tetragonal Hg₃Cd₄Se₄S₃ [I4̄m2] | r2SCAN+rVV10 | formation energy from the elements: -0.52 eV atom⁻¹
monoclinic Cu₂HgGeTeSe₃ [Cm] | r2SCAN+rVV10 | net spin moment: 0.00 μ_B/atom